1. Nb(CH3)3Cl2* → Nb(CH3)3Cl* + Cl* on the Si-terminated NbSi2(10-12) surface with 6.5 CH3/nm² preadsorbed, A = 1.53 nm²: r2SCAN+rVV10//rev-vdW-DF2 (remark: the same calculation in rev-vdW-DF2 missed its lab check on clean surfaces' barriers; the surface itself rearranges; the barrier may be far too high, as the path may not begin at the reactant's lowest pose; the layer rearranges into a higher form than its reference, and a lower one may exist; may include a further rebuilding of the surface; no saddle was found on the path) maximum energy along the proposed reaction path, relative to the adsorbed reactant 1.92 eV
2. reaction SiH2I2* → SiH2I* + I* on Si-terminated C54-TiSi2(111) precovered with 3.9 (Cp) per nm², A = 1.82 nm²: optB88-vdW//rev-vdW-DF2 (remark: the same calculation in rev-vdW-DF2 missed its lab check on clean surfaces' barriers; an adsorbed state may be short-lived; it may split as it lands; the layer has a lower arrangement that the search missed; the barrier may be far too high, as the top wasn't joined to the reactant; no saddle, as the path falls straight to the products) maximum energy along the proposed reaction path, relative to the adsorbed reactant 1.13 eV
3. reaction HfCp(NH)Cl3* → Hf(HCl)CpNCl2* on Hf/N-terminated HfN(100): rev-vdW-DF2 (remark: this method missed its lab check; probably too high; no saddle, and the path may rise further) maximum energy along the proposed reaction path, relative to the adsorbed reactant 3.11 eV
4. reaction Al(C2H5)3* → Al(C2H5)2* + C2H5* on Al-terminated θ-CuAl2(001) precovered with 3.3 (Cp) per nm², A = 1.83 nm²: optB88-vdW//rev-vdW-DF2 (remark: the same calculation in rev-vdW-DF2 missed its lab check on clean surfaces' barriers; the surface itself rearranges; the layer rearranges into a higher form than its reference, and a lower one may exist; the search may have missed a lower arrangement of the layer; the barrier may be far too high, as the top wasn't joined to the reactant; getting through the layer probably has a higher barrier; no saddle, as the path falls straight to the products) maximum energy along the proposed reaction path, relative to the adsorbed reactant 1.55 eV, maximum energy along the proposed reaction path, relative to the gas-phase reactant 0.31 eV
5. the reaction SiH4* → SiH3* + H* on Rh(211) precovered with 5.6 Cl per nm², 1.07 nm² cell: optB88-vdW//rev-vdW-DF2 (remark: the same calculation in rev-vdW-DF2 missed its lab check on clean surfaces' barriers; an adsorbed state may be short-lived; only a state on top of the layer, and a chemisorbed one may have been missed; it may split as it lands; no saddle, as the path falls straight to the products; the top lies below the separated reactants or products) maximum energy along the proposed reaction path, relative to the adsorbed reactant -0.03 eV
6. reaction Ru(C6H6)(chd)* → Ru(C6H6)* + chd* on Al-terminated RuAl(100) precovered with 14.9 Al per nm², 1.61 nm² cell, chd: 1,3-cyclohexadiene: r2SCAN+rVV10//rev-vdW-DF2 (remark: the same calculation in rev-vdW-DF2 missed its lab check on clean surfaces' barriers; the barrier may be too high, as the path starts above the reactants' lowest state; the layer is metastable; no saddle, and the path may rise further) maximum energy along the proposed reaction path, relative to the adsorbed reactant 3.21 eV, maximum energy along the proposed reaction path, relative to the gas-phase reactant 2.40 eV
7. dissociation of adsorbed Ir(CH2CHCH2)3 into adsorbed Ir(CH2CHCH2)2(CH2CHCH) and H on NH-precovered Ir(111) (3.7 NH per nm²), A = 1.61 nm²: optB88-vdW//rev-vdW-DF2 (remark: the same calculation in rev-vdW-DF2 missed its lab check on clean surfaces' barriers; the layer rearranges into a lower form than its reference; counts from the reactant's rearranged layer; the top may be too high, as its layer is in a higher form than the reactant's; the search may have missed a lower arrangement of the layer; the barrier may be far too high, as the top wasn't joined to the reactant; the barrier may be too low, as DFT didn't follow the whole path; no saddle, as the path falls straight to the products) maximum energy along the proposed reaction path, relative to the adsorbed reactant 0.82 eV
8. reaction AlH2(Me-amd)* → AlH(Me-amd)* + H* on Al/Sc-terminated Al3Sc(111), Me-amd: N,N'-dimethylacetamidinate: optB88-vdW//rev-vdW-DF2 (remark: the same calculation in rev-vdW-DF2 missed its lab check; no saddle, as the path falls straight to the products) maximum energy along the proposed reaction path, relative to the adsorbed reactant 0.05 eV
9. cyclo[C(CH3)N(CH3)SiHN(CH3)]* → cyclo[C(CH3)N(CH3)SiN(CH3)]* + H* on Ni(111): rev-vdW-DF2 (remark: this method missed its lab check; the barrier may be far too high, as the top wasn't joined to the reactant; no saddle, as the path falls straight to the products) maximum energy along the proposed reaction path, relative to the adsorbed reactant 0.31 eV
10. surface reaction MoO2Br2_ads → MoOBr2_ads + O_ads on tetragonal MoSi2(110) terminated by both Mo and Si atoms: optB88-vdW//rev-vdW-DF2 (remark: the same calculation in rev-vdW-DF2 missed its lab check; it probably has a faster way to split; no saddle, as the path falls straight to the products) maximum energy along the proposed reaction path, relative to the adsorbed reactant 0.22 eV, maximum energy along the proposed reaction path, relative to the gas-phase reactant -3.76 eV
11. bond scission in Si3H8* to give SiH3SiH2* and SiH3* on Si-terminated TaSi2(10-12) with a pre-existing F adlayer of 15.7 atoms per nm², A = 1.53 nm²: optB88-vdW//rev-vdW-DF2 (remark: the same calculation in rev-vdW-DF2 missed its lab check on clean surfaces' barriers; the surface itself rearranges; the layer rearranges into a lower form than its reference; an adsorbed state may be short-lived; it may split as it lands; the layer has a lower arrangement that the search missed; counts from the reactant's rearranged layer; the search may have missed a lower arrangement of the layer; may include a further rebuilding of the surface; no saddle, and the path may rise further) maximum energy along the proposed reaction path, relative to the adsorbed reactant 2.58 eV
12. Br-transfer step from adsorbed BBr2 to the Mo(111) surface, BBr2* → BBr* + Br*: RPBE//rev-vdW-DF2 (remark: no saddle was found on the path; a reactant or product has no intact minimum; further bonds break past the saddle) maximum energy along the proposed reaction path, relative to the adsorbed reactant 0.00 eV
13. the reaction AlH2(Cp)* → AlH(Cp)* + H* on Al/Cu-terminated η2-CuAl(001) (axes b < c < a): rev-vdW-DF2 (remark: this method missed its lab check; no saddle was found on the path) maximum energy along the proposed reaction path, relative to the adsorbed reactant 0.36 eV, maximum energy along the proposed reaction path, relative to the gas-phase reactant -1.79 eV
14. Cl-transfer step from adsorbed Zn(C2H5)2Cl to the W(110) surface, Zn(C2H5)2Cl* → Zn(C2H5)2* + Cl*: r2SCAN+rVV10//rev-vdW-DF2 (remark: the same calculation in rev-vdW-DF2 missed its lab check; a bond is so stretched that an adsorbate may be little more than its pieces; no saddle, as the path falls straight to the products) maximum energy along the proposed reaction path, relative to the adsorbed reactant 0.00 eV
15. the reaction Mo(NH2)I4* → Mo(NH2)I3* + I* on Mo/N-terminated β-Mo2N(001): rev-vdW-DF2 (remark: this method missed its lab check; close to its periodic image, so may depend on the cell's size; no saddle, as the path falls straight to the products) maximum energy along the proposed reaction path, relative to the adsorbed reactant 0.11 eV
16. decomposition of SiHCH3* into SiCH3* and H* over Ni/Si-terminated NiSi(010) (lattice constants ordered b < a < c): optB88-vdW//rev-vdW-DF2 (remark: the same calculation in rev-vdW-DF2 missed its lab check; no saddle was found on the path) maximum energy along the proposed reaction path, relative to the adsorbed reactant 0.15 eV
17. reaction Ru(PhEt)(chd)* → Ru(PhEt)* + chd* on Ru(10-15) precovered with 5.9 CO per nm², 1.69 nm² cell, PhEt: ethylbenzene, chd: 1,3-cyclohexadiene: rev-vdW-DF2 (remark: this method missed its lab check on clean surfaces' barriers; a bond is so stretched that an adsorbate may be little more than its pieces; an adsorbate's ring lies on the surface, and has nearly left its metal; the barrier may be far too high, as the path may not begin at the reactant's lowest pose; the barrier may be far too high, as the top wasn't joined to the reactant; no saddle, as the path falls straight to the products) maximum energy along the proposed reaction path, relative to the adsorbed reactant 0.68 eV
18. Al(CH3)Cl2* → AlCl2* + CH3* on Co(0001): optB88-vdW//rev-vdW-DF2 (remark: the same calculation in rev-vdW-DF2 missed its lab check; a bond is so stretched that an adsorbate may be little more than its pieces; the barrier may be far too high, as the path may not begin at the reactant's lowest pose; no saddle, as the path falls straight to the products) maximum energy along the proposed reaction path, relative to the adsorbed reactant 0.38 eV
19. the reaction SiCl4* → SiCl3* + Cl* on Si-terminated Mo3Si(110) precovered with 14.8 F per nm², 1.35 nm² cell: optB88-vdW//rev-vdW-DF2 (remark: the same calculation in rev-vdW-DF2 missed its lab check on clean surfaces' barriers; the surface itself rearranges; the layer has a lower arrangement that the search missed; the barrier may be too high, as the path starts above the reactants' lowest state; the layer rearranges into a higher form than its reference, and a lower one may exist; may include a further rebuilding of the surface; no saddle was found on the path) maximum energy along the proposed reaction path, relative to the adsorbed reactant 2.18 eV
20. reaction Al(acac)I2* → Al(acac)I* + I* on Al-terminated Ni2Al3(10-11), acac: acetylacetonate: RPBE//rev-vdW-DF2 (remark: no saddle, as the path falls straight to the products; the top lies below the separated reactants or products) maximum energy along the proposed reaction path, relative to the adsorbed reactant -0.01 eV, maximum energy along the proposed reaction path, relative to the gas-phase reactant -0.92 eV
21. the reaction SiClI* → SiI* + Cl* on Si/Ti-terminated Ti5Si3(0001): RPBE//rev-vdW-DF2 (remark: the program warned about an electronic state; no saddle, and the path may rise further) maximum energy along the proposed reaction path, relative to the adsorbed reactant 0.24 eV
22. reaction SiH4* → SiH3* + H* on Si-terminated MnP-type RhSi(011) (axes b < a < c) precovered with 4.4 PF3 per nm², A = 1.58 nm²: r2SCAN+rVV10//rev-vdW-DF2 (remark: the same calculation in rev-vdW-DF2 missed its lab check on clean surfaces' barriers; an adsorbed state may be short-lived; it may split as it lands; no saddle was found on the path; the top lies below the separated reactants or products) maximum energy along the proposed reaction path, relative to the adsorbed reactant -0.11 eV
23. HI* + * → H* + I* on Si-terminated CoSi2(111), with * a surface site: r2SCAN+rVV10//rev-vdW-DF2 (remark: the same calculation in rev-vdW-DF2 missed its lab check; probably too high; no saddle, as the path falls straight to the products) maximum energy along the proposed reaction path, relative to the adsorbed reactant 0.08 eV, maximum energy along the proposed reaction path, relative to the gas-phase reactant -0.20 eV
24. Cp ligand loss from Al(CH3CH(CH2)CH3)2(Cp)* to give Al(CH3CH(CH2)CH3)2* and adsorbed Cp on the Al/Rh-terminated (110) surface of RhAl: RPBE//rev-vdW-DF2 (remark: an adsorbate's ring lies on the surface, and has nearly left its metal; no saddle was found on the path) maximum energy along the proposed reaction path, relative to the adsorbed reactant 0.00 eV